When AgAlTe4Ti (I-4) is calculated with DFT-r2SCAN, the density is 4.985 g/cm³, the mean distance to the nearest neighbour is 2.652 Å, the lattice constant a is 6.250 Å, the lattice constant c is 11.82 Å and the mean distance from the Ti site to its 4 nearest neighbours is 2.627 Å.
When NaCaInF6 (P3) is calculated with DD-r2SCANH, the computed band gap is 9.6 eV.
When silica (Cc) is calculated with GLLB-SC (remark: doubtful), the hole mass (harmonic mean over directions) is 2.584 m_e.
We ran TASK on Ba2LuBiO6 (Fm-3m) and found that its computed band gap is 2.7 eV.
When AgCaSi2Zn (C2) is calculated with DFT-HSE06, the density of states within about 0.4 eV of the Fermi level is 0.172 states/eV per atom.
When BiBr6CsSr (P-31c) is calculated with DD-RSH-CAM, the computed smallest direct gap is 6.088 eV.
We ran MACE-MPA-0 (machine-learned potential) on Mn3TaZr2 (P4/mmm) and found that its elastic constant C44 is 62.55 GPa, its Poisson's ratio (Hill average) is 0.292, its longitudinal speed of sound in a polycrystal is 5.240 km/s, its transverse speed of sound in a polycrystal is 2.842 km/s and its elastic Debye temperature is 377.4 K.
When FeGa2MnNi4 (P4/mmm) (ε_[001] = +1%, uniaxial) is calculated with PBEsol+DMFT, the largest lasting moment of a d shell in the paramagnet is 3.501 μB and the largest instantaneous moment of a d shell is 3.660 μB.
We ran DFT-r2SCAN on Ag2MnTeO6 (R3) and found that its formation energy is -1.2 eV/atom.
We ran r2SCAN+SOC on MoSiTa (P-62m) and found that its density of states within about 0.2 eV of the Fermi level is 0.328 states/eV per atom.
We ran DFT-PBEsol on MgPbSSe (P-6m2) (ε_biax = +1.6% in the (0001) plane) and found that its volume is 24 Å³/atom.
When Mg2Se4Si (P-3m1) is calculated with SOGGA, the median energy of the optical transitions is 5.506 eV.
When RhSbTa5V (Pmm2) is calculated with DFT-r2SCAN, the volume is 17 Å³/atom.
We ran DFT-PBEsol on Co5Pt6 (Immm) (remark: without LO-TO splitting) and found that its highest zone-center phonon frequency is 280 cm-1.
When BGa3N3P (Cm) is calculated with DFT-PBEsol, the volume is 12 Å³/atom.
We ran DFT-PBEsol on Zr3VO (Cmcm) (spins alternating (001) planes) and found that its density of states within about 0.2 eV of the Fermi level is 1.081 states/eV per atom, its largest spin moment on one atom is 0.849 μB and its energy relative to the ferromagnetic start is 13.85 meV per V atom.
When OTi6 (P-31c) (ε_biax = +2% in the (0001) plane) is calculated with DFT-PBEsol, the computed band gap is 0.0 eV.
When InMg2O6Sb (R3) (ε_[0001] = +2%, uniaxial) is calculated with sX-LDA, the computed smallest direct gap is 3.810 eV and the median energy of the optical transitions is 10.66 eV.
When Fe2Mn2Ni6PdPt5 (Fmm2) is calculated with DFT-r2SCAN, the volume is 13 Å³/atom.
When C6H6Se6 (P21/c) (lattice parameters set to C6H6S6 values) is calculated with r2SCAN+SOC, the hole mass (harmonic mean over directions) is 1.424 m_e.
When Sn3SeTe2 (P-3m1) is calculated with PET-OMat-S (machine-learned potential), the lowest optical phonon at the zone centre (negative if imaginary) is -34.54 cm⁻¹.
When AgPdSb4 (P4/mmm) is calculated with PBEsol+DMFT, the computed band gap is 0.0 eV.
When orthorhombic sodium tetrafluoroborate (uniaxial [001] strain of +2.4%, laterally clamped) is calculated with HSE06@PBE, the computed band gap is 10.2 eV.
We ran DFT-HSE06 on ordered Ga0.25Al0.75Sb0.25As0.75 (P3m1) (ε_biax = -1.2% in the (0001) plane) and found that its computed band gap is 0.8 eV.
We ran SG4 on Au4PdY (F-43m) and found that its density of states within about 0.2 eV of the Fermi level is 0.528 states/eV per atom and its energy relative to the R3m structure is 58.08 meV/atom.
We ran DFT-r2SCAN on InAsO4 (P21/c) and found that its mean distance from the In site to its 6 nearest neighbours is 2.147 Å.
When Cu4La3Pd4 (Immm) (ε_[100] = +1.5%, uniaxial) is calculated with DFT-r2SCAN, the lattice constant a is 4.311 Å, the lattice constant b is 6.993 Å, the lattice constant c is 14.27 Å, the density is 8.467 g/cm³, the mean distance to the nearest neighbour is 2.702 Å and the shortest distance from La to its first shell of neighbours is 3.029 Å.
When Pb3Be4S3Te4 (R3m) (on the lattice of Hg3Be4S3Te4) is calculated with DFT-PBEsol, the density of states within about 0.4 eV of the Fermi level is 0.183 states/eV per atom.
When HfSe8TaTiZr (Cm) (external pressure of 1 GPa) is calculated with r2SCAN+rVV10, the density of states within about 0.4 eV of the Fermi level is 0.334 states/eV per atom.
When Al3C2NTi6 (P6322) (ε_biax = -0.75% in the (0001) plane) is calculated with DFT-r2SCAN, the lattice constant a is 5.225 Å, the lattice constant c is 13.66 Å, the density is 4.176 g/cm³, the mean distance to the nearest neighbour is 2.275 Å, the shortest distance from Al to its first shell of neighbours is 2.849 Å and the longest distance from Al to its first shell of neighbours is 3.018 Å.
When Mn2SnV (P4/mmm) is calculated with SevenNet-0 (machine-learned potential), the formation energy is 0.0 eV/atom.
We ran DFT-PBEsol on BeCd5S3Te3 (Cm) (ε_biax = -1.2% in the (001) plane) and found that its mean electron effective mass is 0.12 m_e.